* tetragonal K2GaH5 (P4/mmm): DFT-PBEsol bulk modulus 21 GPa
* Cd3SnS4 (I-42m): DFT-PBEsol (remark: without LO-TO splitting) highest zone-center phonon 278 cm⁻¹